Computed values

PBE0 run on TaAlCa2O6 (#14) (remark: of the electrons alone, at long wavelengths) finished: refr. index = 1.95, n_max − n_min = 0.0117